Calculated properties

KNaHfS3 (space group No. 12) was studied in r2SCAN, where its hole mass (along b) equals 0.63 m_e, its hole mass (along a) equals 0.98 m_e and its hole mass (normal to the ab plane) equals 10 m_e.

C11H7Cl3N2O (space group No. 2) was studied in r²SCAN+rVV10, where its hole mass (along a) equals 1.8 m_e.

TlLuGeS3 (space group P21/m) was studied in r²SCAN+rVV10, where its hole mass (along b) equals 0.32 m_e, its hole mass (at 6° from a) equals 0.54 m_e and its hole mass (at 6° from the normal to the ab plane) equals 1.1 m_e.

Within r2SCAN, KBa2Nb3O10 (space group No. 123) is found to have a hole mass (in the ab plane) of 1.5 m_e.

Within r²SCAN+rVV10, PbBi4S7 (space group No. 8) is found to have a hole mass (along b) of 0.81 m_e, a hole mass (along c) of 0.94 m_e and a hole mass (normal to the bc plane) of 0.97 m_e.

Within r2SCAN, GaTiSbO6 (space group No. 102) is found to have a hole mass (in the ab plane) of 1.5 m_e and a hole mass (along c) of 2.0 m_e.

Tl2NpI2Br4 (space group C2/m) was studied in r²SCAN+rVV10, where its hole mass (at 5° from the normal to the ab plane) equals 3.7 m_e, its hole mass (along b) equals 4.7 m_e and its hole mass (at 5° from a) equals 6.0 m_e.

Within r²SCAN+rVV10, CsAg2CuS2 (space group No. 12) is found to have a hole mass (normal to the bc plane) of 0.43 m_e, a hole mass (along b) of 1.0 m_e and a hole mass (along c) of 1.6 m_e.

Mg2InVO6 (space group R3) was studied in r2SCAN, where its hole mass (in the ab plane) equals 1.6 m_e and its hole mass (along c) equals 6.1 m_e.

SrGaIrO5 (space group No. 15) was studied in r2SCAN, where its hole mass (along c) equals 0.84 m_e, its hole mass (along b) equals 7.3 m_e and its hole mass (normal to the bc plane) equals 30 m_e.

Within r2SCAN, CsKMoO4 (space group P21/m) is found to have a hole mass (along b) of 9.0 m_e.

Tl3Ca2UTe6 (space group C2/m) was studied in r²SCAN+rVV10, where its hole mass (at 7° from the normal to the ab plane) equals 0.59 m_e, its hole mass (along b) equals 0.61 m_e and its hole mass (at 7° from a) equals 1.2 m_e.

Within r²SCAN+U+rVV10, CsCrGe2Br8 (space group No. 147) is found to have a hole mass (in the ab plane) of 2.0 m_e and a hole mass (along c) of 2.3 m_e.

Within r²SCAN+rVV10, Ge2TeS2 (space group No. 9) is found to have a hole mass (at 16° from a) of 0.63 m_e, a hole mass (along b) of 1.3 m_e and a hole mass (at 16° from the normal to the ab plane) of 5.1 m_e.

Within r²SCAN+rVV10, alpha-NaOH (space group Cmcm) is found to have a hole mass (along c) of 0.94 m_e, a hole mass (along a) of 5.8 m_e and a hole mass (along b) of 6.4 m_e.

K2Mn(OH)6 (space group R-3) was studied in r²SCAN+U, where its hole mass (in the ab plane) equals 27 m_e and its hole mass (along c) equals 22 m_e.